We ran DFT-r2SCAN on an oxygen divacancy (V_O–V_O) in indium gallium zinc oxide (InGaZnO4) (space group No. 10) (q = +2 defect on the O lattice site having 1 Zn at d = 1.98 Å and 3 In at d = 2.15–2.17 Å, Ga/Zn row-ordered cell) (remark: such values missed their lab check, which had only other elements) and found that its mean initial-state In 3d binding energy shift of 2 atoms at 1.6 Å from the defect centre, relative to the pristine crystal is 1.16 eV, its mean initial-state In 3d binding energy shift of 2 atoms at 3.1 Å from the defect centre, relative to the pristine crystal is 0.90 eV and its mean initial-state Zn 2p binding energy shift of 2 atoms at 3.4 Å from the defect centre, relative to the pristine crystal is 1.12 eV.

We ran DFT-r2SCAN on the O–W complex (O_i–W_In) in bixbyite In2O3 (space group No. 206) (+3 charge state, on the indium site with 6 oxygen neighbors between 2.13 and 2.23 Å) (remark: such values missed their lab check, which had only other elements) and found that its initial-state In 3d core-level shift ΔE_B with respect to the perfect crystal for the atom at 3.1 Å from the defect centre is 1.27 eV, its initial-state In 3d core-level shift ΔE_B with respect to the perfect crystal for the atom at 3.2 Å from the defect centre is 0.92 eV, its initial-state In 3d core-level shift ΔE_B with respect to the perfect crystal for the atom at 3.4 Å from the defect centre is 1.09 eV, its initial-state In 3d BE shift vs. pristine bulk (one atom at 3.9 Å from the defect center, lower-valued of 2 distinct environments there) is 1.10 eV and its initial-state In 3d core-level binding energy shift relative to the pristine crystal for an atom 3.9 Å from the defect center (higher value of 2 inequivalent site types at that distance) is 1.30 eV.